Calculated properties

Crystal	Space group	Case	Method	Result
C54 titanium disilicide	Fddd	-	LAK	density of states within about 0.2 eV of the Fermi level 0.335 states/eV per atom
intermetallic Au3CuSn4	P-3m1	-	DFT-PBE	density of states within about 0.2 eV of the Fermi level 0.351 states/eV per atom
niobium nickel silicide (NbNiSi4)	F222	at 8 GPa	DFT (LDA)	density of states within about 0.2 eV of the Fermi level 0.678 states/eV per atom
AgSnF6	P-1	+3% biaxial strain in the (001) plane	DFT-PBEsol	density of states within about 0.2 eV of the Fermi level 0.757 states/eV per atom; energy relative to the unstrained cell 3.219 meV/atom; mean in-plane stress, positive in tension 1.046 GPa
gold indium tin antimonide (AuIn2Sn2Sb)	R3m	+1.2% (0001) biaxial strain	rev-vdW-DF2	density of states within about 0.2 eV of the Fermi level 0.470 states/eV per atom; mean in-plane stress, positive in tension 0.390 GPa
NbSe2	-	sheet, +2.4% biaxial strain in its plane	DFT-PBE	density of states within about 0.2 eV of the Fermi level 0.970 states/eV per atom; energy relative to the unstrained cell 13.80 meV/atom; mean in-plane stress, positive in tension 2.634 N/m
intermetallic NbRh	P4/mmm	-	DFT-r2SCAN	density of states within about 0.2 eV of the Fermi level 0.795 states/eV per atom; mean Fermi velocity 6.253 10⁵ m/s
intermetallic Pd3Ir	Pm-3m	-	DFT-PBEsol	density of states within about 0.2 eV of the Fermi level 1.380 states/eV per atom; shear modulus (Hill average) 98.20 GPa; Young's modulus (Hill average) 260.6 GPa; elastic constant C11 334.8 GPa; elastic constant C12 208.4 GPa; elastic constant C44 132.0 GPa
intermetallic TiWCo3Al3	R-3m	-	DFT (LDA)	density of states within about 0.2 eV of the Fermi level 0.802 states/eV per atom; spin polarisation near the Fermi level 18.68 %; largest spin moment on one atom 0.286 μB
intermetallic Fe3CoPt4	C2/m	[001] axis strained uniaxially by +0.5%	DFT-PBEsol	density of states within about 0.2 eV of the Fermi level 0.654 states/eV per atom; spin polarisation near the Fermi level -40.17 %; largest spin moment on one atom 3.058 μB
HfSiSe	P4/nmm	on the lattice of HfSiS	DFT-PBEsol	density of states within about 0.2 eV of the Fermi level 0.158 states/eV per atom
lead germanide (PbGe)	F-43m	-	rSCAN	density of states within about 0.2 eV of the Fermi level 0.142 states/eV per atom